First-principles data

Pt at the Σ17 (530)/[001] STGB of body-centered cubic Mo (Mo substitutional site, 1.9 Å off the boundary plane, 1 solute/0.87 nm²) was studied in r2SCAN meta-GGA (remark: this method missed its lab check), where its impurity segregation energy with respect to the substitutional position in bulk Mo (negative = attractive) equals -0.93 eV.
An O atom (bonded to 3 In; 3.59 Å from the defect) at interstitial H (charge -1; as a hydroxyl; nearest metals Ga at 2.3 Å, Ga at 2.5 Å, In at 2.5 Å, In at 3.2 Å and In at 3.2 Å) in amorphous ternary oxide containing indium and gallium in a mole ratio of 1 to 1 was studied in HSE06 on r²SCAN geometries (remark: such values missed their lab check; a learned potential made the glass; metals trap two of the electrons, and in HSE06 such forms are almost never as stable as charge +1; includes a lasting rearrangement of the glass), where its NQCC C_Q for ¹⁷O equals 5.69 MHz.
an interstitial O atom close to the interface of a-Al2O3 with bixbyite-type In2O3(001) (2.7 Å into the amorphous Al2O3 from interface 2, bonded to 1 Al + 1 In + 1 O at charge +2, bonded to 3 Al at charge -2) was studied in r2SCAN meta-GGA (remark: one site in one model; one charge is only metastable; the defect moves or rebonds away from this site; not converged with the cell's size; its depth differs with its charge; the same calculation in HSE06 missed its lab check), where its ε(0/-2) − E_VBM of bixbyite In2O3 equals 1.91 eV and its ε(-1/-2) − E_VBM of bixbyite In2O3 equals 1.98 eV.
Within HSE06 on r²SCAN geometries, an O atom (bonded to 2 Ga and 1 Zn; 3.21 Å from the defect) at interstitial H (charge -1; as H on metal; nearest metals Ga at 1.7 Å, Zn at 1.8 Å, Zn at 2.3 Å, Ga at 2.4 Å and Ga at 3.5 Å) in non-crystalline In–Ga–Zn oxide with [In]:[Ga]:[Zn] = 1:1:2 (remark: such values missed their lab check; a learned potential made the glass; usually not the lowest form at this charge) is found to have a NQCC C_Q for ¹⁷O of 5.65 MHz.